Simulation summary

monoclinic Mg₃CdBeTe₅ (P2₁) was studied in r2SCAN+rVV10, where its mass per unit volume equals 4.45 g/cm³, its formation energy with respect to competing phases equals 19 meV/atom and its crystal binding energy relative to isolated atoms equals 3.11 eV atom⁻¹.
Within r2SCAN meta-GGA, monoclinic Tl₂ScGaSe₄ (P2/m) is found to have an enthalpy of formation of -1.02 eV atom⁻¹.